According to DFT-PBE, orthorhombic HfN3TiZr (Imm2) has an enthalpy of formation of -1.71 eV per atom. According to revPBE+D3(BJ), the trigonal ordered InP0.5Sb0.5(11-20) surface (P3m1) (thickness t = 4.4 Å) has an ionisation energy of 5.02 eV. According to DFT (LDA), a 2D slab of monoclinic lead(II) selenite (P21/m) (1 monolayer) has an electron effective mass of 2.86 m0. According to DFT-PBE, monoclinic Cu5Pd (C2/m) has an electronic density of states near the Fermi level (within about 0.2 eV) of 0.306 states/eV per atom.